Computed values

At the LDA level, a nanosheet of FeCoPI (remark: doubtful) shows a N(E) within ~0.2 eV of E$_{F}$ of 0.519 states/eV per atom.
At the r2SCAN+rVV10 level, Ca$_{5}$Ga$_{4}$Ge in P4/mmm shows a N(E) within ~0.2 eV of E$_{F}$ of 0.422 states/eV per atom.
At the r2SCAN level, VRu$_{2}$Zn in Fm-3m shows a N(E) within ~0.2 eV of E$_{F}$ of 0.837 states/eV per atom, a mean Fermi speed of 3.515 10⁵ m/s, a G$_{VRH}$ of 97.00 GPa, a Hill Young's modulus E$_{H}$ of 257.6 GPa, a stiffness matrix element C11 of 337.9 GPa and a stiffness matrix element C12 of 204.8 GPa.
At the LDA level, Al$_{5}$N$_{2}$P$_{2}$As in I-4m2 shows a N(E) within ~0.2 eV of E$_{F}$ of 0.067 states/eV per atom.
According to r2SCAN, UPtIn in P-62m ((10-10)-plane biaxial strain: +1.5%) has a N(E) within ~0.2 eV of E$_{F}$ of 0.957 states/eV per atom, a spin polarization P close to the Fermi level of 54.06 % and a maximum atom-resolved spin moment of 2.393 Bohr magnetons.
According to PBEsol, Mg$_{2}$Y$_{6}$N in Fm-3m ((001)-plane biaxial strain: -2.4%) has a N(E) within ~0.2 eV of E$_{F}$ of 1.216 states/eV per atom, a ΔE vs. the undeformed cell of 9.623 meV/atom and an average of the two in-plane principal stresses (tension taken as positive) of -2.485 GPa.
According to PBEsol+SOC, NiGaPb$_{2}$O$_{6}$ in R3 has a N(E) within ~0.2 eV of E$_{F}$ of 0.319 states/eV per atom, a maximum atom-resolved spin moment of 1.510 Bohr magnetons and a maximum on-site orbital magnetic moment (absolute value) of 0.139 Bohr magnetons.
According to PBEsol, Fe3Pd3Mn2 in Pmmm (+1.6% biaxial strain in the (001) plane, other dimensions held) (remark: not the ground state) has a N(E) within ~0.2 eV of E$_{F}$ of 1.057 states/eV per atom, a spin polarization P close to the Fermi level of -59.38 %, a maximum atom-resolved spin moment of 3.569 Bohr magnetons, a ΔE vs. the undeformed cell of 6.950 meV/atom and an average of the two in-plane principal stresses (tension taken as positive) of 5.038 GPa.
At the r2SCAN+SOC level, Ca$_{2}$Pt$_{2}$Ga in Immm shows a N(E) within ~0.2 eV of E$_{F}$ of 0.374 states/eV per atom.
According to r2SCAN, Nb$_{2}$Ru in P-3m1 has a N(E) within ~0.2 eV of E$_{F}$ of 0.424 states/eV per atom.
At the mBEEF level, Rb$_{3}$NiH$_{6}$ in Fm-3m shows a N(E) within ~0.2 eV of E$_{F}$ of 0.364 states/eV per atom.
At the r2SCAN level, NbMoAlC in P-3m1 shows a N(E) within ~0.2 eV of E$_{F}$ of 0.369 states/eV per atom.